Calculated properties

Crystal  Case  Method  Remark  Mean ICOHP of the intact back bonds to Ni before the modification (lifted surface Si bonded to 2 N of the added atoms) [eV]  Mean ICOHP of the intact back bonds to Ni after the modification (lifted surface Si bonded to 2 N of the added atoms) [eV]
initially clean NiSi(010) (Pnma setting, b the shortest axis) after adsorption of 10.6 N/nm²  1.13 nm² cell  r2SCAN+rVV10  a rebuilt layer, which a real surface needn't reach; from a provisional projection; the starting surface has a lower form  -1.90  -2.16